Computed values

Task: estimate the ωB97X-D3(BJ) result for gaseous Zr(OMe)4(NCMe)⁺ (doublet, cation of: (acetonitrile)tetramethoxozirconium).
Answer: zero-point energy 5.766 eV

Task: estimate the r2SCAN+rVV10 on rescaled r2SCAN geometries result for Ar at a vacancy trap on the Rh sublattice of rhodium aluminide (RhAl) (Pm-3m, #221) (remark: not checked against measurements; the small cell strains the interstitial, raising its energy).
Answer: log10 of the vacancies per host atom needed to trap half of the Ar (100 °C) -85.1, log10 of the vacancies per host atom needed to trap half of the Ar (400 °C) -47.1 and log10 of the vacancies per host atom needed to trap half of the Ar (800 °C) -29.4